## diamond cubic Si, B_i defect, charge -1, defect conc. 1E20 cm-3, w/o free-carrier scattering
PBEsol (partly with r2SCAN force constants) + T-matrix and Boltzmann transport results
remark: the same calculation in r2SCAN missed its lab check on dopants that give free carriers; rough, as its electronic state depends on the k-points; sensitive to a small gap between the defect's levels
loss of lattice thermal conductivity (LTC) at 300 K: 56 %
300 K thermal resistivity rise due to defects: 9.7 m K/kW

## cubic MgO (Fm-3m, no. 225), As_Mg defect, neutral charge state, 1 unpaired electron, defect concentration 1 × 10²⁰ cm⁻³
r2SCAN + T-matrix and Boltzmann transport results
remark: this method missed its lab check; leaves out scattering by the defect's spin or reorientation
loss of lattice thermal conductivity (LTC) at 300 K: 34 %
300 K thermal resistivity rise due to defects: 9.6 m K/kW

## diamond-cubic Ge, Nb_Ge defect, charge 0, spin moment 1 μB, Nb off-site after relaxation, vacancy–interstitial-like geometry, n_def = 1×10^20 cm^-3
HSE06 (partly with r2SCAN force constants) + T-matrix and Boltzmann transport results
remark: the same calculation in r2SCAN missed its lab check; leaves out scattering by the defect's spin or reorientation; rough, as its electronic state depends on the k-points
loss of lattice thermal conductivity (LTC) at 300 K: 54 %
300 K thermal resistivity rise due to defects: 18 m K/kW